First-principles data

1. K3Ta2NbO9 (space group No. 123), shear strain of +2.25% between the [100] and [001] directions: PBEsol lowest optical phonon at the zone centre (negative if imaginary) -167.1 cm⁻¹
2. V4CP2 (space group No. 189): PBE magnetic moment 0.00 μB/atom
3. TaNb2ReS8 (space group No. 10): rev-vdW-DF2 formation energy -0.98 eV/atom
4. ZrSeTe, 2D sheet: r2SCAN electron affinity 4.87 eV
5. PbTi2SnO6 (space group P4/mmm): MACE-MPA-0+D3(BJ) (machine-learned potential) lowest optical phonon at the zone centre (negative if imaginary) -172.2 cm⁻¹
6. K3TaNb2O9 (space group P4mm), +4.5% shear strain between [110] and [001]: PBEsol (remark: doubtful: the cells may differ in a second way, such as a distortion that only some of them made, so their differences needn't come from the stated change) electron effective mass 0.54 m_e
7. ScGaN2 (space group No. 123), -1.6% [100] uniaxial strain: HSE06 calculated band gap 0.52 eV
8. KLaZr2O6 (space group No. 38): PBEsol volume 14.0 Å³/atom
9. NiFe3N (space group Pm-3m): optB88-vdW (remark: doubtful: it includes the strain energy of another functional's geometry) formation energy -0.18 eV/atom
10. K4Ni8Ga (space group No. 12): PBE lattice constant a 18.93 Å, lattice constant b 5.199 Å, lattice constant c 10.11 Å, β of the conventional cell 97.10 °
11. cubic perovskite RbZnF3, (111) plane strained biaxially by +1%: WC+SOC electron effective mass 0.41 m_e
12. L10 AuAg (space group No. 123), (100) plane strained biaxially by +0.5%: PBE (remark: without LO-TO splitting) highest zone-center phonon 143 cm-1
13. AuAg3 (space group No. 59), -2.4% [010] uniaxial strain: PET-OMat-S (machine-learned potential) volume 17.7 Å³/atom
14. HfNb3O8 (space group No. 71): MACE-MPA-0 (machine-learned potential) lowest optical phonon at the zone centre (negative if imaginary) 69.32 cm⁻¹
15. MoS2, 2D sheet, -1.6% in-plane biaxial strain: revPBE electron affinity 3.87 eV
16. Sn2CSiO8 (space group No. 5), (100) plane strained biaxially by +2%: PBE (remark: doubtful) hole mass (harmonic mean over directions) 6.407 m_e